According to HISS, Mn$_{2}$Hf$_{2}$CSi$_{2}$ (I4/mmm, tetragonal) (FM state) has a net magnetization of 0.5 μ_B/atom.
At the HSE06 level, Mn$_{3}$S$_{2}$Te (P6$_{3}$mc, hexagonal) (same cell size and shape as Mg$_{3}$S$_{2}$Te) shows a theoretical VBM–CBM gap of 1.1 eV.
According to r²SCAN+rVV10, BSb (P4$_{2}$/mnm, tetragonal) has a theoretical VBM–CBM gap of 0.7 eV.
According to r2SCAN, LaNbB$_{4}$ (P6/mmm, hexagonal) has a K$_{0}$ of 199 GPa.
According to PBEsol+D3, CS$_{2}$ (Cmce, orthorhombic) (under 3 GPa) (remark: doubtful) has an effective mass of electrons of 1.02 m_0.
According to PBEsol, ZnHfO$_{3}$ (R$\bar{3}$, rhombohedral) has a low-frequency dielectric constant of 20.
At the PET-OMat-S (machine-learned potential) level, Zr$_{2}$AuIn$_{3}$ (R$\bar{3}$m, rhombohedral) shows a mean atomic volume of 22 A^3/atom.
At the PBEsol+SOC level, ζ-MnZn$_{13}$ shows an electronic density of states near the Fermi level (within about 0.4 eV) of 0.291 states/eV per atom, a highest spin moment of any atom of 1.444 μ_B and a largest magnitude of the atomic orbital moment μ$_{L}$ of 0.006 μ_B.
According to HSE12, SnPt$_{2}$S$_{3}$Se$_{3}$ (Cm, monoclinic) has a theoretical VBM–CBM gap of 0.8 eV.
At the r2SCAN level, SnBi$_{4}$S$_{7}$ (Cm, monoclinic) (-4.5% axial strain in the [100] direction) shows a direction-averaged hole mass m$_{h}$ (harmonic mean) of 0.342 m_0, a ΔE vs. the undeformed cell of 6.025 meV per atom and a uniaxial tensile stress (negative in compression) of -1.593 GPa.
At the HSE06 level, Pd$_{5}$Bi (Cmme, orthorhombic) (remark: doubtful: it includes the strain energy of another functional's geometry) shows a formation enthalpy of -0.3 eV per atom.
At the MS0 level, CsLiHgTe$_{2}$ (I$\bar{4}$m2, tetragonal) shows a formation enthalpy of -0.9 eV per atom.
According to PET-MAD-S 1.6 (machine-learned potential), PbGe$_{2}$SSe$_{2}$ (P3m1, trigonal) has a lowest zone-center optical phonon frequency (negative if imaginary) of 28.46 cm⁻¹.
According to mBJ, Li$_{2}$Ba$_{2}$PBi (P$\bar{6}$m2, hexagonal) has an effective mass of electrons of 0.45 m_0.
According to r2SCAN, LuCoGa$_{5}$ (P4/mmm, tetragonal) (-0.8% axial strain in the [110] direction) has an electronic density of states near the Fermi level (within about 0.2 eV) of 0.254 states/eV per atom, a ΔE vs. the undeformed cell of 0.470 meV per atom and a uniaxial tensile stress (negative in compression) of -1.127 GPa.
At the PET-MAD-S 1.6 (machine-learned potential) level, Cs$_{2}$La$_{2}$Bi$_{2}$S (I4/mmm, tetragonal) (remark: without LO-TO splitting) shows a highest Γ-point phonon frequency of 266 cm⁻¹.
At the SCAN+rVV10 level, MgCu$_{2}$SiSSe$_{3}$ (Cm, monoclinic) (biaxially strained by +1.6% in the (001) plane) shows a direction-averaged hole mass m$_{h}$ (harmonic mean) of 0.514 m_0.
According to r²SCAN+D3(BJ), CI$_{3}$F$_{3}$Ge (C2/m, monoclinic) has a theoretical VBM–CBM gap of 2.5 eV.
According to SevenNet-l3i5 (machine-learned potential), InAu2Sb (P4/mmm) has a mean atomic volume of 24 A^3/atom.
At the SevenNet-l3i5+D3(BJ) (machine-learned potential) level, C$_{16}$H$_{22}$Br$_{6}$F$_{2}$P$_{2}$Sn (P$\bar{1}$, triclinic) shows a Hill shear modulus of 4.66 GPa, a Hill-averaged Young's modulus of 12.22 GPa and a ν$_{VRH}$ of 0.310.
According to HSE06+D3, C$_{10}$H$_{2}$F$_{4}$O$_{2}$S (P$\bar{1}$, triclinic) (remark: doubtful) has a direction-averaged hole mass m$_{h}$ (harmonic mean) of 6.677 m_0.
According to HSE03, ZrSe (P63/mmc) has a mean atomic volume of 20 A^3/atom.
At the r2SCAN level, Fe5Ge (P4/mmm) shows a net magnetization of 2.2 μ_B/atom.
At the r2SCAN level, α-quartz GeO2 (P3121) shows an effective mass of electrons of 0.41 m_0.